## TlNbSn$_{2}$ in P6$_{3}$mc
DFT (PBE) results
mean density of states in a window of roughly ±0.2 eV centred on E$_{F}$: 0.569 states/eV per atom

## Ta2Nb2CN3 in I4/mmm
optB88-vdW results
mean density of states in a window of roughly ±0.2 eV centred on E$_{F}$: 0.472 states/eV per atom

## MoVS4 in P-6m2
MS2 results
mean density of states in a window of roughly ±0.2 eV centred on E$_{F}$: 0.145 states/eV per atom
electron spin polarization in an energy window around E$_{F}$: -51.56 %
largest local magnetic moment (spin contribution): 0.852 μB

## trigonal In₂AlBi₃ in P3m1
DFT (PBE) results
remark: doubtful
mean density of states in a window of roughly ±0.2 eV centred on E$_{F}$: 0.071 states/eV per atom

## NbReS$_{2}$Te$_{2}$ in P$\bar{6}$m2
rev-vdW-DF2 results
mean density of states in a window of roughly ±0.2 eV centred on E$_{F}$: 0.560 states/eV per atom

## TaMoSe$_{4}$ in P$\bar{6}$m2, (0001)-plane biaxial strain: +3%
DFT (r2SCAN) results
mean density of states in a window of roughly ±0.2 eV centred on E$_{F}$: 0.414 states/eV per atom

## TaAg$_{3}$ in Pm$\bar{3}$m, uniaxial strain ε = +3% along [111]
DFT (PBE) results
mean density of states in a window of roughly ±0.2 eV centred on E$_{F}$: 1.901 states/eV per atom
σ (uniaxial, tension positive): 3.357 GPa

## IrWO$_{5}$ in Amm2, (001)-plane biaxial strain: +1.6%
rSCAN results
mean density of states in a window of roughly ±0.2 eV centred on E$_{F}$: 0.263 states/eV per atom
strain energy per atom: 12.14 meV/atom
⟨σ$_{∥}$⟩ (tension positive): 9.218 GPa